Calculated properties

WMoS3Te, two-dimensional crystal, biaxially strained in plane by +1.6% by PET-OMAD-S+D3(BJ) (machine-learned potential) → energy relative to the unstrained cell 7.095 meV/atom, mean in-plane stress, positive in tension 2.355 N/m
Co3Ni [R-3m], -1.5% biaxial strain in the (0001) plane by DFT (PBEsol) → calculated band gap 0.00 eV
CaNi4In2Sn [R-3m] by PET-OMat-S (machine-learned potential) → shear modulus (Hill average) 20.11 GPa, Young's modulus (Hill average) 54.62 GPa, elastic constant C11 145.5 GPa, elastic constant C12 90.13 GPa, elastic constant C13 47.74 GPa, elastic constant C33 49.03 GPa
Ti3Ru4Zn [R-3m] by PET-OMat-S (machine-learned potential) (remark: without LO-TO splitting) → top optical phonon 263 cm-1